DFT results

1. ZnCdTeSe in No. 24: r2SCAN+rVV10 principal component of the electric field gradient at the cadmium site 2.18 ×10²¹ V/m², (Vxx − Vyy)/Vzz at the Cd site 0.52, principal component of the electric field gradient at the zinc site 0.66 ×10²¹ V/m², (Vxx − Vyy)/Vzz at the Zn site 0.38, modulus of the zinc nuclear quadrupole coupling e²Qq/h 1.95 MHz, highest zero-field quadrupole resonance frequency of the Zn nuclei 0.569 MHz
2. Pt3In2Bi in Cmcm: DFT (r2SCAN) 11 component of the elastic stiffness tensor in Voigt notation 153 GPa, 12 component of the elastic stiffness tensor in Voigt notation 120 GPa, 13 component of the elastic stiffness tensor in Voigt notation 86.3 GPa, 22 component of the elastic stiffness tensor in Voigt notation 159 GPa, 23 component of the elastic stiffness tensor in Voigt notation 88.7 GPa, 33 component of the elastic stiffness tensor in Voigt notation 258 GPa
3. TlLaSiSe4 in P21/m: r2SCAN+rVV10 energy above the convex hull 0.0 meV per atom, cohesive energy 4.40 eV atom⁻¹, crystal density 5.79 g/cm³, ΔHf (incl. SOC) -1.201 eV atom⁻¹
4. GaBrCl in No. 12: r2SCAN+rVV10 energy above the convex hull 13 meV per atom, cohesive energy 2.99 eV atom⁻¹, crystal density 3.55 g/cm³
5. Ti4C3S in No. 194: DFT (r2SCAN) Ti-3d N(EF) per eV per Ti atom 0.35, C-2p N(EF) per eV per C atom 0.030, S-3p N(EF) per eV per S atom 0.026
6. copper manganese selenide (CuMn5Se8) in No. 216: DFT (r2SCAN) rigidity modulus 19.4 GPa, modulus of elasticity 53.2 GPa, Poisson's ratio σ 0.37, crystal density 5.38 g/cm³, bulk modulus B 68.5 GPa, elastic anisotropy (universal index) 1.3
7. zinc manganese palladium oxide (Zn2MnPd2O8) in No. 12: DFT (r2SCAN) B/G 4.79, longitudinal elastic wave velocity (vl) 5.61 km s⁻¹, transverse elastic wave velocity vt 2.27 km s⁻¹, average sound velocity 2.57 km s⁻¹, characteristic Debye temperature Θ 345 K, minimum lattice contribution to the thermal conductivity 1.1 W/(m K)
8. C36H26Cd2Cl4N8 in No. 2: r2SCAN+rVV10 principal component of the electric field gradient at the cadmium site -7.99 ×10²¹ V/m², (Vxx − Vyy)/Vzz at the Cd site 0.69
9. SrCa2MgRh in P4/mmm: DFT (r2SCAN) avg. Bader vol. (Sr) 30.7 Å^3, avg. Bader vol. (Ca) 19.1 Å^3, avg. Bader vol. (Mg) 19.9 Å^3, avg. Bader vol. (Rh) 67.4 Å^3
10. Y3Ir4P4 in Immm: DFT (r2SCAN) interband contribution to ε2 at 0.5 eV 37, interband contribution to ε2 at 0.75 eV 22, interband contribution to ε2 at 1 eV 20, interband contribution to ε2 at 1.25 eV 16, interband contribution to ε2 at 1.5 eV 17, interband contribution to ε2 at 2 eV 14
11. AuSn2S in R-3m: DFT (r2SCAN) 450 nm reflectance 69 %, 550 nm reflectance 64 %, 633 nm reflectance 65 %, 650 nm reflectance 65 %
12. Ba2PdAu3Zn4 in P-4m2: DFT (r2SCAN) average Ba Bader charge 1.32 e, average Pd Bader charge -0.68 e, average Au Bader charge -1.00 e, average Zn Bader charge 0.26 e
13. Sc-Hf-Zr compound Sc6HfZr5 in No. 12: DFT (r2SCAN) volume 24 Å^3/atom
14. palladium tin selenide (Pd6Sn2Se) in No. 189: DFT (r2SCAN) 11 component of the elastic stiffness tensor in Voigt notation 203 GPa, 12 component of the elastic stiffness tensor in Voigt notation 143 GPa, 13 component of the elastic stiffness tensor in Voigt notation 118 GPa, 33 component of the elastic stiffness tensor in Voigt notation 142 GPa, 44 component of the elastic stiffness tensor in Voigt notation 44.8 GPa
15. Ba-Pd-Ag compound Ba4Pd3Ag in No. 25: DFT (r2SCAN) 11 component of the elastic stiffness tensor in Voigt notation 50.0 GPa, 12 component of the elastic stiffness tensor in Voigt notation 24.4 GPa, 13 component of the elastic stiffness tensor in Voigt notation 21.1 GPa, 22 component of the elastic stiffness tensor in Voigt notation 47.0 GPa, 23 component of the elastic stiffness tensor in Voigt notation 23.8 GPa, 33 component of the elastic stiffness tensor in Voigt notation 40.7 GPa
16. rubidium lithium gadolinium bromide (Rb2LiGdBr6) in No. 225: r2SCAN+rVV10 energy above the convex hull 24 meV per atom, cohesive energy 3.66 eV atom⁻¹, crystal density 4.17 g/cm³